the aqueous conversion of [MnCl3(H2O)3] (octahedral, quintet) to [MnCl3(H2O)2] (square pyramidal, quintet), balanced by liquid water | PBE0-D3(BJ)/SMD//B3LYP-D4 with no outer waters (remark: not checked against measurements) | standard Gibbs free energy change at 25 °C 6.4 kJ mol⁻¹
aqueous conversion of [Ti(C2O4)2(OH)2]²⁻ (distorted octahedral, singlet, ligand bound by 4 carboxyl O) to [TiO(C2O4)2]²⁻ (square pyramidal, singlet, ligand bound by 4 carboxyl O), balanced by liquid water; ligand, in any protonation state: oxalate | PBE0-D3(BJ)/SMD//B3LYP-D4 with no outer waters (remark: not checked against measurements) | standard Gibbs free energy change at 25 °C 10.1 kJ mol⁻¹
aqueous conversion of [ZnCl2(H2O)2] (tetrahedral, singlet) to [ZnCl2(H2O)4] (octahedral, singlet), water gained or lost referenced to the liquid | r2SCAN-D4/SMD//B3LYP-D4 with no outer waters (remark: not checked against measurements) | standard Gibbs free energy change at 25 °C 18.5 kJ mol⁻¹
aqueous conversion of [MoO2(C6H5O3)(OH)(H2O)] (distorted octahedral, singlet, ligand bound by 1 carbonyl O and 1 phenolic O) to [MoO2(C6H5O3)(OH)] (trigonal bipyramidal, singlet, ligand bound by 1 carbonyl O and 1 phenolic O), balanced by liquid water; ligand, in any protonation state: maltolate | r2SCAN-D4/SMD//B3LYP-D4 with no outer waters (remark: not checked against measurements) | standard Gibbs free energy change at 25 °C 5.7 kJ mol⁻¹
aqueous conversion of [Cu(C3H4N2)(OH)(H2O)3]⁺ (square pyramidal, doublet, ligand bound by 1 ring N, protonated at ring N) to [Cu(C3H4N2)(OH)(H2O)4]⁺ (octahedral, doublet, ligand bound by 1 ring N, protonated at ring N), balanced by liquid water; ligand, in any protonation state: imidazole | LC-ωPBE-D3(BJ)/SMD//B3LYP-D4 with no outer waters (remark: not checked against measurements) | standard Gibbs free energy change at 25 °C 11.7 kJ mol⁻¹
aqueous conversion of [Co(C4H3O6)(H2O)3]⁻ (octahedral, quartet, ligand bound by 1 alcohol O, 1 alcohol OH and 1 carboxyl O, protonated at coordinated alcohol O) to [Co(C4H4O6)(OH)(H2O)4]⁻ (octahedral, quartet, ligand bound by 1 carboxyl O, protonated at alcohol O ×2), balanced by liquid water; ligand, in any protonation state: L-tartrate | r2SCAN-D4/SMD//B3LYP-D4 with no outer waters (remark: not checked against measurements) | standard Gibbs free energy change at 25 °C 15.8 kJ mol⁻¹
the aqueous conversion of [Mn(NH3)4(H2O)2]²⁺ (octahedral, sextet) to [Mn(NH3)4(H2O)]²⁺ (trigonal bipyramidal, sextet), balanced by liquid water | ωB97M-V/SMD//B3LYP-D4 with no outer waters (remark: not checked against measurements) | standard Gibbs free energy change at 25 °C 4.2 kJ mol⁻¹
aqueous conversion of [AsO(OH)3] (tetrahedral, singlet) to [As(OH)5] (trigonal bipyramidal, singlet), water gained or lost referenced to the liquid | ωB97M-V/SMD//B3LYP-D4 with no outer waters (remark: not checked against measurements) | standard Gibbs free energy change at 25 °C 17.1 kJ mol⁻¹
aqueous conversion of [Mo(OH)5(H2O)]⁻ (distorted octahedral, triplet) to [MoO(OH)3(H2O)]⁻ (trigonal bipyramidal, singlet), water gained or lost referenced to the liquid | LC-ωPBE-D3(BJ)/SMD//B3LYP-D4 with no outer waters (remark: not checked against measurements) | standard Gibbs free energy change at 25 °C 22.4 kJ mol⁻¹
aqueous conversion of [Zr(H3SiO4)(OH)3(H2O)2] (distorted octahedral, singlet, ligand bound by 1 O, protonated at O ×3) to [Zr(H3SiO4)(OH)3(H2O)] (trigonal bipyramidal, singlet, ligand bound by 1 O, protonated at O ×3), balanced by liquid water; ligand, in any protonation state: silicate | ωB97M-V/SMD//B3LYP-D4 with no outer waters (remark: not checked against measurements) | standard Gibbs free energy change at 25 °C 11.6 kJ mol⁻¹
aqueous conversion of [Hf(C2H3O2)(OH)(H2O)4]²⁺ (pentagonal bipyramidal, singlet, ligand bound by 2 carboxyl O) to [Hf(C2H3O2)(OH)(H2O)5]²⁺ (pentagonal bipyramidal, singlet, ligand bound by 1 carboxyl O), balanced by liquid water; ligand, in any protonation state: acetate | ωB97M-V/SMD//B3LYP-D4 with no outer waters (remark: not checked against measurements) | standard Gibbs free energy change at 25 °C 17.3 kJ mol⁻¹
the aqueous conversion of [Y(NH3)(H2O)7]³⁺ (square antiprismatic, singlet) to [Y(NH3)(H2O)8]³⁺ (capped square antiprismatic, singlet), balanced by liquid water | ωB97M-V/SMD//B3LYP-D4 with 12 explicit outer waters and a learned potential's vibrations (remark: not checked against measurements; unsure by about 10 kJ/mol) | standard Gibbs free energy change at 25 °C 15.0 kJ mol⁻¹
aqueous conversion of [Co(C3H5NO2S)(H2O)3] (octahedral, quartet, ligand bound by 1 amine N, 1 carboxyl O and 1 thiol S) to [Co(C3H5NO2S)(H2O)4] (octahedral, quartet, ligand bound by 1 amine N and 1 thiol S), balanced by liquid water; ligand, in any protonation state: L-cysteinate | r2SCAN-D4/SMD//B3LYP-D4 with no outer waters (remark: not checked against measurements) | standard Gibbs free energy change at 25 °C 14.9 kJ mol⁻¹
the aqueous conversion of [Ga(C3H7NO2)(OH)(H2O)4]²⁺ (octahedral, singlet, ligand bound by 1 carboxyl O, protonated at amine N) to [Ga(C3H6NO2)(H2O)4]²⁺ (octahedral, singlet, ligand bound by 1 amine N and 1 carboxyl O), balanced by liquid water; ligand, in any protonation state: β-alaninate | LC-ωPBE-D3(BJ)/SMD//B3LYP-D4 with no outer waters (remark: not checked against measurements) | standard Gibbs free energy change at 25 °C -1.9 kJ mol⁻¹
aqueous conversion of [RuF3(OH)3]²⁻ (octahedral, triplet) to [RuF3(OH)3]²⁻ (octahedral, singlet) | r2SCAN-D4/SMD//B3LYP-D4 with no outer waters (remark: not checked against measurements) | standard Gibbs free energy change at 25 °C 74.3 kJ mol⁻¹
the aqueous conversion of [Si(H2SiO4)(OH)3]⁻ (tetrahedral, singlet, ligand bound by 1 O, protonated at O ×2) to [Si(H3SiO4)(OH)4]⁻ (trigonal bipyramidal, singlet, ligand bound by 1 O, protonated at O ×3), balanced by liquid water; ligand, in any protonation state: silicate | r2SCAN-D4/SMD//B3LYP-D4 with no outer waters (remark: not checked against measurements) | standard Gibbs free energy change at 25 °C 15.0 kJ mol⁻¹
aqueous conversion of [Cu(C6H6O7)(H2O)3] (octahedral, doublet, ligand bound by 1 alcohol OH and 2 carboxyl O, protonated at carboxyl O and coordinated alcohol O) to [Cu(C6H6O7)(H2O)2] (square pyramidal, doublet, ligand bound by 1 alcohol OH and 2 carboxyl O, protonated at carboxyl O and coordinated alcohol O), balanced by liquid water; ligand, in any protonation state: citrate | LC-ωPBE-D3(BJ)/SMD//B3LYP-D4 with no outer waters (remark: not checked against measurements) | standard Gibbs free energy change at 25 °C -8.5 kJ mol⁻¹
aqueous conversion of [Fe(C6H4O2)(H2O)4] (octahedral, quintet, ligand bound by 2 phenolic O) to [Fe(C6H4O2)(H2O)3] (trigonal bipyramidal, quintet, ligand bound by 2 phenolic O), balanced by liquid water; ligand, in any protonation state: catecholate | PBE0-D3(BJ)/SMD//B3LYP-D4 with no outer waters (remark: not checked against measurements) | standard Gibbs free energy change at 25 °C 0.3 kJ mol⁻¹
aqueous conversion of [MoO3(C2O4)]²⁻ (distorted trigonal bipyramidal, singlet, ligand bound by 2 carboxyl O) to [MoO2(C2O4)(OH)2]²⁻ (octahedral, singlet, ligand bound by 2 carboxyl O), balanced by liquid water; ligand, in any protonation state: oxalate | PBE0-D3(BJ)/SMD//B3LYP-D4 with no outer waters (remark: not checked against measurements) | standard Gibbs free energy change at 25 °C 21.6 kJ mol⁻¹
aqueous conversion of [Cu(C2H7NO)(H2O)4]²⁺ (octahedral, doublet, ligand bound by 1 alcohol OH and 1 amine N, protonated at coordinated alcohol O) to [Cu(C2H7NO)(H2O)4]²⁺ (square pyramidal, doublet, ligand bound by 1 amine N, protonated at alcohol O), ligand, in any protonation state: ethanolamine | PBE0-D3(BJ)/SMD//B3LYP-D4 with no outer waters (remark: not checked against measurements) | standard Gibbs free energy change at 25 °C 24.2 kJ mol⁻¹
aqueous conversion of [Ce(C3H2O4)(H2O)8]⁺ (tricapped trigonal prismatic, doublet, ligand bound by 1 carboxyl O) to [Ce(C3H2O4)(H2O)5]⁺ (capped trigonal prismatic, doublet, ligand bound by 2 carboxyl O), balanced by liquid water; ligand, in any protonation state: malonate | ωB97M-V/SMD//B3LYP-D4 with no outer waters (remark: not checked against measurements) | standard Gibbs free energy change at 25 °C -7.0 kJ mol⁻¹
the aqueous conversion of [NiF3(H2O)3] (octahedral, doublet) to [NiF3(H2O)3] (octahedral, quartet) | LC-ωPBE-D3(BJ)/SMD//B3LYP-D4 with no outer waters (remark: not checked against measurements) | standard Gibbs free energy change at 25 °C 30.7 kJ mol⁻¹
aqueous conversion of [Sc(H2PO4)(H2O)5]²⁺ (octahedral, singlet, ligand bound by 1 phosphoryl O, protonated at phosphoryl O ×2) to [Sc(H2PO4)(H2O)6]²⁺ (capped trigonal prismatic, singlet, ligand bound by 1 phosphoryl O, protonated at phosphoryl O ×2), balanced by liquid water; ligand, in any protonation state: phosphate | ωB97M-V/SMD//B3LYP-D4 with 12 explicit outer waters and a learned potential's vibrations (remark: not checked against measurements; unsure by about 10 kJ/mol) | standard Gibbs free energy change at 25 °C 21.0 kJ mol⁻¹
aqueous conversion of [Sb(HPO4)(OH)2(H2O)]⁻ (seesaw, singlet, ligand bound by 1 phosphoryl O, protonated at phosphoryl O) to [Sb(H2PO4)(OH)3]⁻ (seesaw, singlet, ligand bound by 1 phosphoryl O, protonated at phosphoryl O ×2), balanced by liquid water; ligand, in any protonation state: phosphate | PBE0-D3(BJ)/SMD//B3LYP-D4 with no outer waters (remark: not checked against measurements) | standard Gibbs free energy change at 25 °C -3.7 kJ mol⁻¹